Calculated properties

With r²SCAN+U, we obtain for trigonal Ba3GaPu2O9 (P3) a total m_s (with SOC) of 6.67 μB per formula unit.
Calculations on tetragonal Hf5Ru4Zn (P4/mmm) with r²SCAN yield an electron occupation of the 5d subshell per hafnium atom of 3.0, a Hf 5d-band center vs. E_F (occupied states) of -2.90 eV, an electron occupation of the 4d subshell per ruthenium atom of 7.4, a Ru 4d-band center vs. E_F (occupied states) of -2.93 eV, an electron occupation of the 3d subshell per zinc atom of 9.9 and a Zn 3d-band center vs. E_F (occupied states) of -7.55 eV.